Relaxed structures from a DFT study of the Ga vacancy at the Ga core of the Lomer edge dislocation in GaP (F-43m)

They can include metastable forms and reference structures, such as a clean host or a free molecule. Learned potentials proposed many of the starting structures, and made any amorphous part.

The defect in the dipole's cell (Ga279P280, charge +3), relaxed in r2SCAN:
559
Lattice="19.1433 -19.3605 -1.9294 19.1434 19.3605 1.9258 0 0 15.4207" pbc="T T T"
Ga 19.171 -17.293 -0.002
P 17.366 -15.862 -0.003
P 21.19 -15.914 -0.003
Ga 19.658 -11.769 -0.002
Ga 23.496 -11.797 -0.002
Ga 15.909 -11.67 -0.004
Ga 12.149 -11.519 -0.001
P 21.592 -10.386 -0.002
P 25.49 -10.449 -0.002
P 10.205 -10.268 -0.004
P 14.072 -10.26 -0.004
P 17.818 -10.335 -0.002
Ga 8.308 -6.441 0.021
Ga 12.133 -6.399 0.044
Ga 15.886 -6.318 0.001
Ga 19.593 -6.22 0
Ga 23.448 -6.204 -0.001
Ga 27.377 -6.12 -0.002
Ga 31.322 -6.121 -0.002
P 6.487 -5.036 -0.04
P 13.958 -5.022 -0.006
P 17.649 -4.833 0
P 21.461 -4.822 -0.001
P 25.35 -4.767 -0.002
P 33.351 -4.768 -0.003
P 29.35 -4.653 -0.003
Ga 11.452 -1.232 -0.004
Ga 5.319 -0.78 -0.04
Ga 15.09 -0.787 -0.009
Ga 1.471 -0.706 -0.006
Ga 18.94 -0.712 -0.003
Ga 22.825 -0.669 -0.002
Ga 35.873 -0.667 -0.004
Ga 26.779 -0.576 -0.003
Ga 31.921 -0.575 -0.003
P 10.193 -5.094 0.13
P 18.794 -18.643 1.923
Ga 17.583 -14.503 1.925
Ga 21.399 -14.545 1.925
P 23.408 -13.198 1.925
P 19.543 -13.136 1.925
P 15.833 -12.99 1.926
Ga 10.208 -8.997 1.927
Ga 14.081 -8.983 1.926
Ga 17.83 -9.001 1.926
Ga 21.601 -8.996 1.925
Ga 25.484 -9.016 1.926
Ga 29.349 -9.022 1.926
P 8.267 -7.735 1.927
P 12.137 -7.726 1.927
P 15.947 -7.628 1.926
P 19.688 -7.589 1.926
P 23.528 -7.608 1.925
P 27.416 -7.557 1.925
Ga 6.453 -3.889 1.927
P 9.902 -3.807 1.927
Ga 13.762 -3.759 1.927
Ga 17.41 -3.485 1.926
Ga 21.26 -3.451 1.926
Ga 25.213 -3.371 1.925
Ga 33.489 -3.372 1.925
Ga 29.35 -3.224 1.925
P 11.727 -2.579 1.928
P 5.076 -2.094 1.927
P 15.384 -2.129 1.926
P 19.233 -2.064 1.926
P 23.122 -2.031 1.925
P 35.585 -2.031 1.924
P 27.145 -1.927 1.925
P 31.558 -1.927 1.924
Ga 7.903 1.895 1.926
Ga 12.542 1.855 1.926
Ga 3.894 2.029 1.927
Ga 16.524 2.019 1.926
Ga 20.385 2.061 1.925
Ga 24.171 2.117 1.925
Ga 34.529 2.12 1.923
Ga 27.7 2.572 1.924
Ga 31.001 2.573 1.924
P 10.21 3.009 1.927
P 6.003 3.34 1.927
P 14.414 3.333 1.926
P 18.367 3.443 1.926
P 22.189 3.494 1.925
P 25.756 3.768 1.924
P 32.944 3.771 1.924
P 29.35 4.119 1.924
Ga 8.269 7.436 1.927
Ga 12.14 7.429 1.927
Ga 16.057 7.556 1.926
Ga 19.895 7.586 1.926
Ga 23.643 7.681 1.923
Ga 27.409 7.838 1.924
P 10.206 8.893 1.927
P 14.063 8.907 1.927
P 17.961 8.97 1.926
P 21.737 9.022 1.925
P 25.48 9.091 1.922
Ga 23.668 13.029 1.925
Ga 19.961 13.135 1.928
Ga 16.108 13.153 1.928
P 18.098 14.538 1.926
P 21.916 14.526 1.924
P 10.194 -5.094 3.723
Ga 8.309 -6.441 3.833
Ga 12.133 -6.399 3.809
P 7.404 0.53 3.829
P 12.971 0.5 3.832
P 3.528 0.673 3.849
Ga 19.169 -17.296 3.853
P 17.365 -15.863 3.852
P 21.188 -15.916 3.85
Ga 19.658 -11.77 3.853
Ga 23.496 -11.798 3.853
Ga 15.909 -11.67 3.856
Ga 12.149 -11.519 3.854
P 21.592 -10.387 3.853
P 25.49 -10.449 3.853
P 10.205 -10.268 3.857
P 14.072 -10.26 3.857
P 17.818 -10.336 3.854
Ga 15.887 -6.318 3.852
Ga 19.594 -6.22 3.851
Ga 23.448 -6.204 3.852
Ga 27.377 -6.12 3.853
Ga 31.322 -6.121 3.852
P 6.488 -5.036 3.894
P 13.959 -5.023 3.86
P 17.649 -4.833 3.852
P 21.461 -4.822 3.853
P 25.35 -4.767 3.853
P 33.351 -4.767 3.852
P 29.351 -4.653 3.853
Ga 11.45 -1.23 3.859
Ga 5.319 -0.78 3.894
Ga 15.09 -0.787 3.861
Ga 1.472 -0.707 3.86
Ga 18.94 -0.712 3.854
Ga 22.825 -0.669 3.853
Ga 35.873 -0.667 3.852
Ga 26.779 -0.576 3.852
Ga 31.921 -0.575 3.852
P 16.884 0.669 3.85
P 20.761 0.715 3.852
P 24.651 0.785 3.852
P 34.049 0.788 3.85
P 28.23 1.293 3.852
P 30.471 1.294 3.852
Ga 10.202 4.484 3.861
Ga 6.159 4.734 3.854
Ga 14.253 4.721 3.855
Ga 18.156 4.809 3.854
Ga 21.971 4.85 3.853
Ga 25.655 5.085 3.852
Ga 33.044 5.088 3.852
Ga 29.35 5.36 3.852
P 8.247 5.986 3.855
P 12.163 5.979 3.855
P 16.145 6.157 3.854
P 20.012 6.221 3.853
P 23.72 6.364 3.853
P 27.416 6.565 3.852
P 31.283 6.567 3.852
Ga 14.069 10.34 3.854
Ga 17.952 10.358 3.854
Ga 21.723 10.354 3.853
Ga 25.475 10.363 3.853
P 16.028 11.749 3.854
P 23.614 11.729 3.853
P 12.141 11.803 3.854
P 19.868 11.769 3.853
Ga 18.3 15.907 3.853
Ga 22.147 15.865 3.853
P 20.339 17.302 3.853
Ga 9.075 -0.973 4.154
P 18.783 -18.638 5.782
Ga 17.582 -14.503 5.782
Ga 21.397 -14.547 5.779
P 23.409 -13.202 5.777
P 19.542 -13.137 5.78
P 15.832 -12.99 5.783
Ga 10.212 -8.978 5.779
Ga 17.824 -8.997 5.78
Ga 21.599 -8.996 5.78
Ga 25.483 -9.016 5.78
Ga 29.349 -9.023 5.78
Ga 14.052 -8.945 5.766
P 8.292 -7.693 5.774
P 12.11 -7.667 5.756
P 15.941 -7.621 5.781
P 19.685 -7.588 5.779
P 23.526 -7.608 5.78
P 27.415 -7.558 5.78
Ga 10.198 -3.866 5.761
Ga 6.529 -3.695 5.815
Ga 13.857 -3.719 5.791
Ga 17.473 -3.483 5.784
Ga 21.286 -3.451 5.781
Ga 25.222 -3.37 5.78
Ga 33.474 -3.37 5.78
Ga 29.348 -3.221 5.78
P 8.428 -2.434 5.815
P 11.964 -2.441 5.79
P 4.89 -2.114 5.799
P 15.497 -2.123 5.784
P 19.282 -2.06 5.781
P 23.141 -2.029 5.781
P 35.555 -2.028 5.779
P 27.15 -1.926 5.78
P 31.549 -1.925 5.779
Ga 12.537 1.827 5.784
Ga 7.881 1.87 5.811
Ga 3.888 2.021 5.785
Ga 16.523 2.014 5.781
Ga 20.385 2.06 5.781
Ga 24.171 2.116 5.781
Ga 34.528 2.119 5.779
Ga 27.7 2.572 5.78
Ga 31 2.573 5.78
P 10.203 2.997 5.783
P 5.998 3.333 5.774
P 14.407 3.319 5.773
P 18.367 3.441 5.779
P 22.189 3.493 5.781
P 25.755 3.769 5.781
P 32.944 3.771 5.78
P 29.35 4.119 5.781
Ga 8.268 7.434 5.785
Ga 12.141 7.429 5.784
Ga 16.057 7.555 5.782
Ga 19.896 7.586 5.781
Ga 23.643 7.681 5.782
Ga 27.409 7.838 5.781
P 10.206 8.892 5.782
P 14.064 8.907 5.782
P 17.962 8.97 5.781
P 21.737 9.022 5.781
P 25.48 9.091 5.784
Ga 23.668 13.03 5.78
Ga 19.961 13.135 5.779
Ga 16.108 13.153 5.781
P 18.099 14.538 5.781
P 21.916 14.526 5.783
Ga 19.164 -17.292 7.71
P 17.361 -15.859 7.711
P 21.181 -15.91 7.709
Ga 19.656 -11.769 7.708
Ga 23.496 -11.802 7.707
Ga 15.899 -11.657 7.704
Ga 12.147 -11.508 7.709
P 25.49 -10.451 7.707
P 21.592 -10.388 7.707
P 10.207 -10.253 7.71
P 17.816 -10.333 7.708
P 14.062 -10.238 7.699
Ga 8.291 -6.415 7.71
Ga 12.122 -6.41 7.707
Ga 15.881 -6.31 7.71
Ga 19.598 -6.222 7.708
Ga 23.451 -6.205 7.708
Ga 27.377 -6.12 7.708
Ga 31.319 -6.121 7.707
P 10.202 -5.161 7.684
P 6.455 -5.027 7.715
P 13.957 -5.025 7.712
P 17.659 -4.838 7.709
P 21.468 -4.825 7.708
P 25.353 -4.767 7.708
P 33.344 -4.768 7.707
P 29.349 -4.653 7.707
Ga 9.012 -1.155 7.75
Ga 11.43 -1.18 7.724
Ga 5.313 -0.769 7.725
Ga 15.102 -0.785 7.714
Ga 1.458 -0.706 7.713
Ga 18.951 -0.711 7.71
Ga 22.831 -0.669 7.709
Ga 35.865 -0.666 7.708
Ga 26.781 -0.575 7.708
Ga 31.917 -0.575 7.708
P 7.425 0.523 7.714
P 12.992 0.517 7.711
P 3.513 0.679 7.713
P 16.897 0.672 7.709
P 20.77 0.718 7.709
P 24.656 0.787 7.709
P 34.043 0.79 7.707
P 28.23 1.295 7.709
P 30.47 1.296 7.708
Ga 10.204 4.475 7.716
Ga 6.159 4.726 7.711
Ga 14.252 4.712 7.706
Ga 18.156 4.808 7.708
Ga 21.971 4.851 7.709
Ga 25.656 5.087 7.709
Ga 33.043 5.09 7.708
Ga 29.35 5.362 7.709
P 8.248 5.981 7.709
P 12.163 5.975 7.708
P 16.143 6.153 7.706
P 20.012 6.22 7.708
P 23.72 6.364 7.71
P 27.416 6.568 7.711
P 31.282 6.57 7.71
Ga 14.07 10.34 7.709
Ga 17.954 10.359 7.708
Ga 21.729 10.36 7.706
Ga 25.497 10.395 7.698
P 16.028 11.75 7.708
P 23.618 11.735 7.712
P 12.141 11.802 7.709
P 19.87 11.771 7.708
Ga 18.262 15.91 7.711
Ga 22.065 15.876 7.718
P 20.265 17.304 7.71
P 18.784 -18.64 9.636
Ga 17.576 -14.494 9.637
Ga 21.395 -14.545 9.637
P 23.408 -13.2 9.638
P 19.54 -13.134 9.638
P 15.826 -12.977 9.637
Ga 10.207 -8.965 9.637
Ga 14.065 -8.96 9.636
Ga 17.826 -8.995 9.636
Ga 21.601 -8.997 9.635
Ga 25.484 -9.017 9.635
Ga 29.348 -9.023 9.634
P 8.273 -7.7 9.637
P 12.132 -7.694 9.637
P 15.945 -7.622 9.637
P 19.69 -7.59 9.636
P 23.528 -7.609 9.635
P 27.415 -7.558 9.635
Ga 10.209 -3.883 9.637
Ga 6.56 -3.707 9.637
Ga 13.854 -3.714 9.637
Ga 17.476 -3.483 9.636
Ga 21.29 -3.451 9.636
Ga 25.223 -3.37 9.635
Ga 33.473 -3.371 9.635
Ga 29.348 -3.222 9.635
P 8.45 -2.438 9.637
P 11.967 -2.44 9.637
P 4.909 -2.122 9.638
P 15.503 -2.126 9.636
P 19.287 -2.061 9.636
P 23.144 -2.03 9.636
P 35.553 -2.029 9.635
P 27.151 -1.926 9.635
P 31.547 -1.926 9.635
Ga 12.55 1.845 9.637
Ga 7.871 1.862 9.638
Ga 3.882 2.031 9.638
Ga 16.529 2.019 9.637
Ga 20.389 2.063 9.637
Ga 24.173 2.118 9.637
Ga 34.525 2.122 9.635
Ga 27.7 2.574 9.636
Ga 31 2.575 9.636
P 10.205 2.995 9.637
P 5.993 3.338 9.637
P 14.418 3.331 9.637
P 18.372 3.445 9.637
P 22.192 3.496 9.638
P 25.756 3.771 9.637
P 32.942 3.774 9.637
P 29.349 4.122 9.637
Ga 8.268 7.432 9.637
Ga 12.142 7.426 9.636
Ga 16.056 7.55 9.636
Ga 19.898 7.588 9.635
Ga 23.652 7.694 9.632
Ga 27.411 7.851 9.635
P 10.206 8.89 9.637
P 14.064 8.906 9.636
P 17.96 8.968 9.636
P 21.738 9.026 9.635
P 25.488 9.11 9.63
Ga 19.951 13.135 9.638
Ga 23.671 13.051 9.639
Ga 16.1 13.152 9.637
P 18.084 14.535 9.636
P 21.892 14.52 9.639
Ga 9.012 -1.156 11.524
Ga 19.168 -17.294 11.563
P 17.364 -15.861 11.563
P 21.188 -15.916 11.566
Ga 19.655 -11.767 11.565
Ga 23.494 -11.797 11.563
Ga 15.898 -11.655 11.569
Ga 12.147 -11.507 11.565
P 21.591 -10.385 11.564
P 25.489 -10.449 11.563
P 10.207 -10.252 11.564
P 17.815 -10.331 11.565
P 14.062 -10.237 11.575
Ga 8.291 -6.415 11.564
Ga 12.122 -6.41 11.567
Ga 15.881 -6.31 11.564
Ga 19.598 -6.222 11.563
Ga 23.451 -6.205 11.563
Ga 27.377 -6.12 11.563
Ga 31.319 -6.121 11.562
P 10.202 -5.161 11.59
P 6.455 -5.026 11.559
P 13.957 -5.025 11.562
P 17.659 -4.839 11.563
P 21.468 -4.825 11.564
P 25.353 -4.768 11.563
P 33.344 -4.768 11.562
P 29.349 -4.653 11.563
Ga 11.429 -1.18 11.551
Ga 5.313 -0.769 11.55
Ga 15.102 -0.785 11.559
Ga 1.458 -0.707 11.562
Ga 18.951 -0.712 11.563
Ga 22.831 -0.669 11.563
Ga 35.865 -0.667 11.562
Ga 26.781 -0.576 11.563
Ga 31.917 -0.575 11.563
P 7.425 0.523 11.561
P 12.991 0.517 11.563
P 3.513 0.678 11.563
P 16.896 0.672 11.564
P 20.77 0.717 11.564
P 24.655 0.786 11.564
P 34.043 0.789 11.562
P 28.23 1.294 11.563
P 30.47 1.295 11.563
Ga 10.204 4.476 11.558
Ga 6.158 4.727 11.564
Ga 14.252 4.713 11.568
Ga 18.158 4.81 11.565
Ga 21.976 4.858 11.564
Ga 25.658 5.092 11.563
Ga 33.042 5.095 11.563
Ga 29.351 5.368 11.563
P 8.247 5.981 11.565
P 12.164 5.976 11.566
P 16.144 6.154 11.568
P 20.014 6.224 11.565
P 23.725 6.375 11.564
P 27.417 6.575 11.563
P 31.283 6.577 11.563
Ga 14.068 10.339 11.564
Ga 17.95 10.358 11.563
Ga 21.726 10.362 11.563
Ga 25.486 10.393 11.563
P 16.024 11.748 11.564
P 23.608 11.736 11.563
P 12.139 11.802 11.564
P 19.862 11.767 11.563
Ga 18.261 15.909 11.564
Ga 22.076 15.882 11.564
P 20.265 17.302 11.564
P 18.794 -18.642 13.493
Ga 17.583 -14.502 13.49
Ga 21.398 -14.544 13.491
P 23.408 -13.197 13.491
P 19.543 -13.136 13.491
P 15.832 -12.99 13.49
Ga 10.212 -8.978 13.495
Ga 17.823 -8.996 13.493
Ga 21.598 -8.994 13.492
Ga 25.483 -9.015 13.491
Ga 29.349 -9.022 13.49
Ga 14.052 -8.945 13.508
P 8.292 -7.692 13.501
P 12.109 -7.666 13.517
P 15.94 -7.62 13.493
P 19.684 -7.587 13.493
P 23.526 -7.608 13.491
P 27.415 -7.557 13.491
Ga 10.197 -3.866 13.513
Ga 6.529 -3.695 13.459
Ga 13.857 -3.719 13.483
Ga 17.472 -3.484 13.488
Ga 21.286 -3.451 13.49
Ga 25.222 -3.37 13.49
Ga 33.474 -3.371 13.49
Ga 29.348 -3.222 13.49
P 8.428 -2.433 13.459
P 11.963 -2.442 13.485
P 4.891 -2.115 13.477
P 15.497 -2.124 13.489
P 19.282 -2.06 13.491
P 23.141 -2.03 13.491
P 35.555 -2.029 13.49
P 27.15 -1.926 13.491
P 31.549 -1.926 13.49
Ga 12.537 1.827 13.49
Ga 7.881 1.871 13.463
Ga 3.888 2.021 13.49
Ga 16.524 2.015 13.491
Ga 20.385 2.061 13.491
Ga 24.172 2.117 13.491
Ga 34.528 2.121 13.489
Ga 27.7 2.573 13.49
Ga 31 2.574 13.49
P 10.203 2.998 13.491
P 5.998 3.334 13.5
P 14.407 3.32 13.501
P 18.367 3.442 13.493
P 22.19 3.495 13.49
P 25.756 3.77 13.489
P 32.943 3.772 13.489
P 29.35 4.121 13.489
Ga 8.268 7.435 13.49
Ga 12.141 7.429 13.49
Ga 16.058 7.556 13.492
Ga 19.899 7.589 13.493
Ga 23.652 7.695 13.494
Ga 27.412 7.851 13.492
P 10.206 8.892 13.492
P 14.064 8.908 13.492
P 17.962 8.971 13.493
P 21.739 9.027 13.492
P 25.488 9.111 13.496
Ga 19.951 13.135 13.489
Ga 23.672 13.051 13.487
Ga 16.1 13.152 13.491
P 18.084 14.535 13.491
P 21.892 14.52 13.488
Ga 9.077 -0.973 15.122
P 7.405 0.529 15.445
P 12.971 0.5 15.442
P 3.528 0.673 15.426
P 16.884 0.669 15.422
P 20.762 0.715 15.419
P 24.652 0.785 15.419
P 34.049 0.788 15.417
P 28.23 1.294 15.417
P 30.471 1.295 15.417
Ga 10.202 4.484 15.413
Ga 6.159 4.735 15.42
Ga 14.253 4.721 15.418
Ga 18.156 4.81 15.419
Ga 21.971 4.851 15.418
Ga 25.656 5.087 15.417
Ga 33.043 5.09 15.417
Ga 29.35 5.362 15.417
P 8.247 5.986 15.419
P 12.163 5.979 15.419
P 16.145 6.158 15.42
P 20.012 6.222 15.419
P 23.721 6.365 15.416
P 27.416 6.568 15.415
P 31.282 6.57 15.415
Ga 14.07 10.341 15.42
Ga 17.954 10.361 15.42
Ga 21.729 10.361 15.421
Ga 25.498 10.396 15.428
P 23.618 11.736 15.414
P 12.141 11.803 15.42
P 16.028 11.75 15.42
P 19.87 11.771 15.42
Ga 18.262 15.909 15.417
Ga 22.066 15.876 15.41
P 20.265 17.304 15.418
